Computed values

At the LAK on r2SCAN geometries level, a Zn atom (neighbours O at 1.86, 1.94 and 1.95 Å; nearest metal In at 2.90 Å; 2.14 Å from the defect) at an O vacancy with one H 2.7 Å away (charge 0; as H on metal; the missing O was bonded to 2 In and 1 Zn; the metals nearest to the vacant site are In at 1.7 Å, Zn at 2.1 Å, In at 2.2 Å, In at 3.1 Å and Zn at 3.7 Å) in amorphous In-Zn oxide (In:Zn = 1:1) (remark: not checked against measurements; a learned potential made the glass; the isotropic part lacks core polarization; this form is never the stable one in HSE06) shows an isotropic ⁶⁷Zn hyperfine coupling of 9.1 MHz, a principal ⁶⁷Zn hyperfine value (smallest in size) of 2.6 MHz, a principal ⁶⁷Zn hyperfine value (middle in size) of 7.8 MHz and a principal ⁶⁷Zn hyperfine value (largest in size) of 17.0 MHz.
According to r²SCAN, a Zn atom (neighbours O at 1.87, 2.00 and 2.01 Å; nearest metal In at 2.86 Å; 2.04 Å from the defect) at an O vacancy with one H 3.3 Å away (charge 0; as H on metal; the missing O was bonded to 4 Zn; the metals nearest to the vacant site are In at 1.8 Å, Zn at 2.0 Å, Zn at 2.1 Å, In at 2.5 Å and Zn at 3.4 Å) in amorphous In-Zn mixed oxide with a molar In-to-Zn ratio of 1:5 (remark: not checked against measurements; a learned potential made the glass; it may ionize in a larger cell; the isotropic part lacks core polarization; this form is never the stable one in HSE06) has an isotropic ⁶⁷Zn hyperfine coupling of 206 MHz, a principal ⁶⁷Zn hyperfine value (smallest in size) of 197 MHz, a principal ⁶⁷Zn hyperfine value (middle in size) of 197 MHz and a principal ⁶⁷Zn hyperfine value (largest in size) of 223 MHz.
According to LAK on r2SCAN geometries, a Zn atom (neighbours O at 1.94, 1.96, 2.03 and 2.19 Å; nearest metal Zn at 3.08 Å; 7.52 Å from the defect) at an O vacancy holding one H (charge 0; as H on metal; the missing O was bonded to 2 In and 2 Zn; nearest metals In at 2.0 Å, Zn at 2.1 Å, Zn at 2.3 Å, In at 2.6 Å and Zn at 2.7 Å) in amorphous In-Zn oxide (In:Zn = 1:3) (remark: not checked against measurements; a learned potential made the glass; it may ionize in a larger cell; the isotropic part lacks core polarization; this form is never the stable one in HSE06) has an isotropic ⁶⁷Zn hyperfine coupling of 16.2 MHz, a principal ⁶⁷Zn hyperfine value (smallest in size) of 15.3 MHz, a principal ⁶⁷Zn hyperfine value (middle in size) of 15.7 MHz and a principal ⁶⁷Zn hyperfine value (largest in size) of 17.7 MHz.
According to HSE06 on r2SCAN geometries, a Zn atom (neighbours O at 1.92, 1.95, 1.95 and 2.05 Å; nearest metal Ga at 3.06 Å; 5.05 Å from the defect) at an O vacancy holding one H (charge 0; as H on metal; the missing O was bonded to 4 Zn; nearest metals Zn at 2.0 Å, Zn at 2.0 Å, Zn at 2.1 Å, Zn at 2.3 Å and Zn at 3.5 Å) in amorphous Ga-Zn mixed oxide with a molar Ga-to-Zn ratio of 1:5 (remark: not checked against measurements; a learned potential made the glass; it may ionize in a larger cell; the isotropic part lacks core polarization; this form is never the stable one in HSE06) has an isotropic ⁶⁷Zn hyperfine coupling of 13.2 MHz, a principal ⁶⁷Zn hyperfine value (smallest in size) of 12.4 MHz, a principal ⁶⁷Zn hyperfine value (middle in size) of 12.8 MHz and a principal ⁶⁷Zn hyperfine value (largest in size) of 14.4 MHz.
At the LAK on r2SCAN geometries level, a Zn atom (neighbours O at 1.90 and 1.95 Å; nearest metal Ga at 2.82 Å; 1.78 Å from the defect) at an O vacancy with one H 3.4 Å away (charge 0; as H on metal; the missing O was bonded to 1 Ga and 3 Zn; the metals nearest to the vacant site are Zn at 1.8 Å, Ga at 1.8 Å, Zn at 2.9 Å, Zn at 3.4 Å and Zn at 3.4 Å) in amorphous In-Ga-Zn oxide (In:Ga:Zn = 1:1:2) (remark: not checked against measurements; a learned potential made the glass; the isotropic part lacks core polarization; this form is never the stable one in HSE06) shows an isotropic ⁶⁷Zn hyperfine coupling of 255 MHz, a principal ⁶⁷Zn hyperfine value (smallest in size) of 241 MHz, a principal ⁶⁷Zn hyperfine value (middle in size) of 248 MHz and a principal ⁶⁷Zn hyperfine value (largest in size) of 274 MHz.
According to r²SCAN, a Zn atom (neighbours O at 1.96, 2.00, 2.01 and 2.06 Å; nearest metal In at 3.00 Å; 5.05 Å from the defect) at an O vacancy holding one H (charge 0; as H on metal; the missing O was bonded to 2 In and 1 Ga; nearest metals Ga at 1.9 Å, In at 2.3 Å, In at 2.4 Å, In at 2.9 Å and Ga at 3.2 Å) in low-density non-crystalline InGaZnO4 (mass density 5.24 g/cm³) (remark: not checked against measurements; a learned potential made the glass; the isotropic part lacks core polarization; this form is never the stable one in HSE06) has an isotropic ⁶⁷Zn hyperfine coupling of 30.8 MHz, a principal ⁶⁷Zn hyperfine value (smallest in size) of 29.6 MHz, a principal ⁶⁷Zn hyperfine value (middle in size) of 29.9 MHz and a principal ⁶⁷Zn hyperfine value (largest in size) of 33.1 MHz.
At the HSE06 on r2SCAN geometries level, a Zn atom (neighbours O at 1.99, 2.00, 2.04, 2.13 and 2.25 Å; nearest metal Ga at 2.66 Å; 4.32 Å from the defect) at an O vacancy holding one H (charge 0; as H on metal; the missing O was bonded to 1 In, 2 Ga and 1 Zn; nearest metals Ga at 1.8 Å, Ga at 2.2 Å, In at 2.4 Å, Zn at 2.9 Å and Ga at 3.6 Å) in a-InGaZnO (In:Ga:Zn = 2:3:1) (remark: not checked against measurements; a learned potential made the glass; it may ionize in a larger cell; the isotropic part lacks core polarization; this form is never the stable one in HSE06) shows an isotropic ⁶⁷Zn hyperfine coupling of 76.8 MHz, a principal ⁶⁷Zn hyperfine value (smallest in size) of 70.9 MHz, a principal ⁶⁷Zn hyperfine value (middle in size) of 72.6 MHz and a principal ⁶⁷Zn hyperfine value (largest in size) of 87.0 MHz.
According to HSE06 on r2SCAN geometries, a Zn atom (neighbours O at 1.92, 1.98, 2.05 and 2.17 Å; nearest metal Ga at 2.82 Å; 2.34 Å from the defect) at an O vacancy with one H 2.5 Å away (charge 0; as H on metal; the missing O was bonded to 1 Ga and 2 Zn; the metals nearest to the vacant site are Ga at 1.6 Å, Zn at 1.7 Å, Zn at 2.3 Å, Ga at 3.2 Å and Ga at 3.4 Å) in amorphous Ga-Zn mixed oxide with a molar Ga-to-Zn ratio of 1:1 (remark: not checked against measurements; a learned potential made the glass; the isotropic part lacks core polarization; this form is never the stable one in HSE06) has an isotropic ⁶⁷Zn hyperfine coupling of -3.5 MHz, a principal ⁶⁷Zn hyperfine value (smallest in size) of -2.2 MHz, a principal ⁶⁷Zn hyperfine value (middle in size) of -4.0 MHz and a principal ⁶⁷Zn hyperfine value (largest in size) of -4.2 MHz.
According to r²SCAN, a Zn atom (neighbours O at 1.93, 2.00, 2.06 and 2.11 Å; nearest metal Zn at 2.70 Å; 3.72 Å from the defect) at an O vacancy holding one H (charge 0; as H on metal; the missing O was bonded to 1 Ga and 3 Zn; nearest metals Ga at 2.0 Å, Zn at 2.0 Å, Zn at 2.5 Å, Zn at 2.5 Å and Zn at 2.8 Å) in amorphous Ga-Zn mixed oxide with a molar Ga-to-Zn ratio of 1:2 (remark: not checked against measurements; a learned potential made the glass; the isotropic part lacks core polarization; this form is never the stable one in HSE06) has an isotropic ⁶⁷Zn hyperfine coupling of 11.9 MHz, a principal ⁶⁷Zn hyperfine value (smallest in size) of 10.6 MHz, a principal ⁶⁷Zn hyperfine value (middle in size) of 11.1 MHz and a principal ⁶⁷Zn hyperfine value (largest in size) of 13.9 MHz.